DFT results

| Compound | Space group | Method | E_f [eV atom⁻¹] |
|---|---|---|---|
| Ta₂RuFe₃ | P6₃/mmc | DFT-PBEsol | -0.26 |
| Ta₅NbW | Cm | PET-OMAD-S (machine-learned potential) | -0.03 |